DFT results

Within r2SCAN shifted to the HSE06 gap, orthorhombic sodium beryllium selenide Na2BeSe2 [Ibam] is found to have an onset of direct absorption at 1 per μm of 3.92 eV, a theoretical onset above band gap of 0.12 eV, an onset of direct absorption at 10 per μm of 4.55 eV, a direct absorption at 589 nm of 0.00 per μm and an efficiency of an ideal solar cell 0.5 μm thick by direct absorption of 0.1 %.